Calculated properties

At the PBE level, Co2W [No. 227] shows a DOS within ~0.2 eV of EF of 1.679 states/eV per atom, an electron spin polarization in an energy window around EF of -14.84 % and a largest on-site spin moment of 0.370 μB.
According to HSE06@PBE, Rb6O2ClI [No. 123] has a calculated band gap of 1.89 eV.
At the r2SCAN level, Ga3AlSbP3 [No. 160] shows a lowest optical phonon frequency at Γ (imaginary shown as negative) of 85.90 cm⁻¹.
At the PBEsol level, MoP2 [No. 36] shows a volume per atom of 14.4 Å3/atom.
At the PBE level, YLiOS [P3m1] shows a formation enthalpy of -2.31 eV per atom.
At the LDA level, PbSi2S [Cm] (remark: without LO-TO splitting) shows a highest optical phonon frequency at Γ of 544 cm⁻¹.
According to LDA, SnTiSr2O6 [No. 87] (+0.75% uniaxial strain along [001]) (remark: doubtful) has a directional harmonic mean hole mass ⟨1/mh*⟩⁻¹ of 1.880 m₀.
At the MACE-MPA-0 (machine-learned potential) level, In2LuN3 [No. 71] (remark: without LO-TO splitting) shows a highest optical phonon frequency at Γ of 493 cm⁻¹.